DFT results

Within PBEsol+SOC, the (0001) surface plane of alpha-quartz GeO$_2$ (17.1 Å thick film) is found to have a surface energy γ of 0.6 J/m^2. Within GGA-PBE, a neutral Ga vacancy (VGa) (site 1 of 2) in InGa$_2$AlO$_6$ (space group R3, no. 146) (40-atom host supercell) is found to have a mean radial displacement of the defect's first coordination shell (positive outward) of 0.182 Å and a maximum displacement of a host atom from its unrelaxed position of 0.262 Å. Within optB88-vdW, a sheet of ε-InSe (1-layer) is found to have a m$_e$* of 0.18 m_0. Within r²SCAN, a neutral Ti vacancy (VTi) in HfTiO$_4$ (space group Pmc2$_1$, no. 26) (24-atom supercell, referenced to the pure elements) is found to have a defect formation enthalpy ΔH$_f$ of 16.4 eV. Within GGA-PBEsol, a neutral Be vacancy (VBe) (site 4 of 5) in Be$_5$O$_4$S (space group R3m, no. 160) (40-atom host supercell) (remark: doubtful: the moment doesn't fit the electron count, so bands are partly filled on this k-mesh) is found to have a net spin magnetic moment per cell of 0.502 μB and a largest local spin magnetic moment μ$_{spin}$ of 0.085 μB. In the lab, CsCl (Pm-3m) shows a formation enthalpy of -442.8 kJ/mol, or -2.295 eV/atom (298 K). Within revPBE, B2 CsCl (remark: doubtful: it includes the strain energy of another functional's geometry) is found to have an enthalpy of formation of -1.8 eV/atom. In2Ga2MgCdO8 (space group Pm) was studied in MACE-MPA-0+D3(BJ) (machine-learned potential), where its compression modulus equals 145 GPa. The (010) surface plane of Ti$_4$CN$_3$ (space group C2/m, no. 12) (6.0 Å thick film) was studied in GGA-PBEsol, where its average distance from each atom to its closest neighbor equals 1.998 Å, its slab thickness d between the centres of the outermost atoms equals 4.615 Å and its min. internuclear distance equals 1.945 Å. Within PET-OMat-S (machine-learned potential), As incorporated on the Se sublattice (AsSe) (next to 3 Nb) in NbMoSe$_4$ (space group P$\bar{6}$m2, no. 187) (1 out of 16) (remark: doubtful: it includes the strain energy of another functional's geometry) is found to have a ΔE$_{sub}$ of 1.6 eV. A sheet of Sn2S3Se (space group Pm) (3 layers) was studied in r²SCAN+rVV10, where its m$_e$* equals 0.37 m_0. Within GGA-PBEsol, SnSi5C6 (space group Pm) is found to have a V/N of 11 Å3/atom. Within GGA-PBEsol, Mo3ReS8 (space group Pmm2) is found to have a density of states within about 0.4 eV of the Fermi energy of 0.237 states/eV per atom. Within GGA-PBEsol, a neutral C vacancy (VC) in In$_2$CS (space group R3m, no. 160) (28-atom host supercell) is found to have a mean radial displacement of the defect's first coordination shell (positive outward) of 0.012 Å and a maximum displacement of a host atom from its unrelaxed position of 0.774 Å. Within PET-OMAD-S (machine-learned potential), a neutral Ge vacancy (VGe) (site 2 of 5) in Ge$_7$Si (space group Amm2, no. 38) (Ge-rich case, periodic cell with 32 atoms) is found to have a defect formation enthalpy ΔH$_f$ of 2.2 eV. Within GGA-PBEsol, Ta$_3$Nb$_2$C$_5$ (space group I4/mmm, no. 139) (remark: doubtful: it includes the strain energy of another functional's geometry) is found to have an enthalpy of formation of -0.6 eV/atom. In experiments on Pd2Al3 (P-3m1), a = 4.216, c = 5.166 Å (hexagonal, X-ray diffraction) and the density is 6.132 g/cm³ (X-ray). Within GGA-PBE, δ-Pd$_2$Al$_3$ (space group P$\bar{3}$m1, no. 164) is found to have a unit-cell parameter a of 4.241 Å, a lattice parameter c of 5.218 Å, a density ρ of 6.004 g/cm³, an average distance from each atom to its closest neighbor of 2.551 Å and a min. internuclear distance of 2.544 Å.